DFT results

Compound & Case & Method & Remark & Initial-state Zn 1s core-level shift (CLS) from the mean Zn binding energy in the defect-free film [eV] & Defect-induced initial-state shift in the Zn 1s binding energy of the same atom [eV] \\
\hline
a-InGaZnO4 at a low density of 5.24 g/cm³ & Zn atom (bonded to 4 O; to 5 O without the defect; 3.66 Å from the defect) at an O vacancy (charge 0; the missing O was bonded to 1 In, 1 Ga and 1 Zn; nearest metals Ga at 1.5 Å, In at 1.9 Å, Zn at 3.0 Å, Zn at 3.4 Å and Zn at 3.7 Å) & r2SCAN & not checked against measurements; a learned potential made the glass; with the core hole its sign may differ & -0.17 & -0.14 \\